Calculated properties

Compound, Symmetry, System, Theory, Result
Ge5Te6, No. 166, -, DFT-r2SCAN, plasma energy 3.1 eV; root mean square Fermi speed 0.41 ×10⁶ m/s; coupling weighted logarithmic mean phonon energy 7.3 meV; coupling weighted root mean square phonon energy 9.9 meV; lambda times mean square phonon energy 86 meV²; phonon energy below which half of lambda lies 8.2 meV
AgScSeS, R3m, holes, HSE06+SOC, Seebeck coefficient at 300 K (doping 1e+18 per cm³) 392 μV/K; Seebeck coefficient at 300 K (doping 1e+19 per cm³) 205 μV/K; Seebeck coefficient at 300 K (doping 1e+20 per cm³) 77 μV/K; Seebeck coefficient at 300 K (doping 1e+21 per cm³) 42 μV/K